First-principles data

Compound & Space group & System & Functional & Remark & Result \\
\hline
Ti5RuFe4 & P4/mmm & Nb substituting for Ti (site 1 of 3), 1 in 20 & hybrid DFT (HSE06) & doubtful & DOS near E$_F$ (about ±0.4 eV) 0.170 states/eV per atom \\
SnAg$_2$AsSe$_4$ & P1 & neutral Se vacancy ($\mathrm{V_{Se}}$) (next to 3 Ag, 1 As and 2 Sn), supercell of 32 atoms & hybrid DFT (HSE06) & - & DOS near E$_F$ (about ±0.4 eV) 0.225 states/eV per atom \\
Sn$_3$GeSi$_{10}$ & Cm & P at the Si position ($\mathrm{P_{Si}}$) (site 9 of 10), substituted fraction x = 1/50 & r2SCAN+SOC & - & DOS near E$_F$ (about ±0.4 eV) 0.139 states/eV per atom \\
W$_2$Nb$_2$S$_3$Se$_5$ & Pm & neutral S-on-Se antisite defect ($\mathrm{S_{Se}}$) (site 5 of 5), supercell of 24 atoms & rev-vdW-DF2 & - & DOS near E$_F$ (about ±0.4 eV) 0.448 states/eV per atom \\
A15 CoV$_3$ & - & Zn at the vanadium position ($\mathrm{Zn_{V}}$), substituted fraction x = 1/24 & DFT (r2SCAN) & - & DOS near E$_F$ (about ±0.4 eV) 0.874 states/eV per atom \\
B8 aluminium arsenide & - & Ga at the Al position ($\mathrm{Ga_{Al}}$), substituted fraction x = 1/24 & r2SCAN+rVV10 & - & DOS near E$_F$ (about ±0.4 eV) 0.192 states/eV per atom \\
GaTa$_4$P & P4/mcc & - & DFT (r2SCAN) & - & DOS near E$_F$ (about ±0.4 eV) 0.496 states/eV per atom \\
Ni$_4$Ti$_7$La & Imm2 & distant dopant pair & DFT (r2SCAN) & - & DOS near E$_F$ (about ±0.4 eV) 1.366 states/eV per atom; pair interaction energy (negative = attractive) -0.437 eV \\
Pd$_2$PtSc$_5$ & Fmmm & - & r2SCAN+D3(BJ) & - & DOS near E$_F$ (about ±0.4 eV) 1.026 states/eV per atom \\
Al$_6$CuRu$_7$ & P4/mmm & Ge at the Al position ($\mathrm{Ge_{Al}}$) (site 2 of 3), x_Ge = 16.7% & DFT (PBEsol) & - & DOS near E$_F$ (about ±0.4 eV) 0.826 states/eV per atom \\
TaV3Te8 & P-6m2 & neutral Te vacancy (site 2 of 4), 36-atom cell & DFT (LDA) & - & DOS near E$_F$ (about ±0.4 eV) 0.619 states/eV per atom; spin polarisation near the Fermi level -14.66 %; total spin magnetic moment of the cell 7.601 μB; maximum local spin moment 1.067 μB \\
Zn$_7$V & Fm$\bar{3}$m & - & WC & - & DOS near E$_F$ (about ±0.4 eV) 0.455 states/eV per atom \\
Sn$_3$TaS$_4$Se$_4$ & P2/m & neutral Se vacancy ($\mathrm{V_{Se}}$) (next to 1 Sn and 2 Ta), supercell of 24 atoms & DFT (r2SCAN) & - & DOS near E$_F$ (about ±0.4 eV) 0.185 states/eV per atom \\
Hf2MoSi2 & P4/mbm & - & r2SCAN+SOC & - & DOS near E$_F$ (about ±0.4 eV) 0.318 states/eV per atom \\
Al$_3$GaLa & I4mm & neutral Al vacancy ($\mathrm{V_{Al}}$) (5-fold site), supercell of 45 atoms & OFR2 & - & DOS near E$_F$ (about ±0.4 eV) 0.452 states/eV per atom \\
Ti8C2N3 & C2/m & - & DFT (PBEsol) & - & DOS near E$_F$ (about ±0.4 eV) 0.502 states/eV per atom; polycrystalline shear modulus in the Voigt-Reuss-Hill approximation 114.1 GPa; isotropic Young's modulus in the Voigt–Reuss–Hill (VRH) scheme 285.9 GPa; Poisson's ratio (Voigt–Reuss–Hill average) 0.253; polycrystalline longitudinal sound velocity 8.355 km/s; v$_t$ (polycrystal) 4.803 km/s \\
Ti3Sn & Pm-3m & Ba substituting for Ti, 1 in 24 & hybrid DFT (HSE06) & - & DOS near E$_F$ (about ±0.4 eV) 0.878 states/eV per atom \\
NbNi35 & P-6m2 & - & OFR2 & - & DOS near E$_F$ (about ±0.4 eV) 1.534 states/eV per atom; spin polarisation near the Fermi level -64.19 %; maximum local spin moment 0.669 μB \\
Ti4ZnN3 & P63/mmc & - & v2-sregTM & - & DOS near E$_F$ (about ±0.4 eV) 0.466 states/eV per atom \\
Ga2S2Te & - & sheet & SOGGA & - & DOS near E$_F$ (about ±0.4 eV) 0.268 states/eV per atom \\
Sn$_4$Sr$_3$Sb & I4/mcm & - & DFT (r2SCAN) & - & DOS near E$_F$ (about ±0.4 eV) 0.475 states/eV per atom \\
Rh$_2$V & Fmmm & - & SOGGA11 & - & DOS near E$_F$ (about ±0.4 eV) 1.159 states/eV per atom \\
Sn$_3$InRh$_4$La$_2$ & P$\bar{4}$m2 & - & r2SCAN+SOC & - & DOS near E$_F$ (about ±0.4 eV) 0.678 states/eV per atom \\
Ni$_3$CuSr$_2$P$_4$ & P$\bar{4}$m2 & neutral Ni-on-P antisite defect ($\mathrm{Ni_{P}}$) (site 2 of 3), supercell of 30 atoms & DFT (PBEsol) & - & DOS near E$_F$ (about ±0.4 eV) 0.515 states/eV per atom \\